Calculated properties

interstitial H in non-crystalline InGaZnO4, sample #3, 168 atoms by DD-PBE0 + transition-state theory with r²SCAN prefactors (remark: a learned potential made the glass; the activation energy is too high, to judge by measurements) → lg(D / cm² s⁻¹) at 100 °C for q = +1 -22.8, lg(D / cm² s⁻¹) at 200 °C for q = +1 -18.3, lg(D / cm² s⁻¹) at 300 °C for q = +1 -15.3, lg(D / cm² s⁻¹) at 400 °C for q = +1 -13.3